Simulation summary

Rh deposition on the (111) face of Rh via thermal ALD half-cycles of Rh(acac)3 and (CH3)2NNH2, doses: 10 Pa for 2 s then 100 Pa for 10 s, with 5 s purges, acac: acetylacetonate by a mean-field microkinetic model on rev-vdW-DF2 (worse than guessing on published processes) (remark: this model missed its lab check; the model has no sink for the precursor's carbon, so any that stays limits growth; no growth of Rh, with solid C favoured; that may be false, as this functional puts deposition too far uphill) => net per-cycle Rh growth at 100 °C 0.00 atoms/nm², net per-cycle Rh growth at 200 °C 0.033 atoms/nm²